{"formula": "K3Y2USe6", "sg": "C2/m", "xc": "r2SCAN+rVV10 shifted to the HSE06 gap", "refractive index at long wavelengths": 2.36, "electronic permittivity": 5.59, "refractive index at 589 nm": 2.11, "birefringence at long wavelengths": 0.255, "birefringence at 589 nm": 0.103, "onset of direct absorption at 1 per μm [eV]": 1.23}
{"formula": "Ti5VNi4", "sg": "Pmma", "xc": "r2SCAN meta-GGA", "energy above hull [meV/atom]": 28, "states at Fermi level [per eV per atom]": 0.89, "unenhanced Sommerfeld coefficient [mJ/(mol K²)]": 21.0}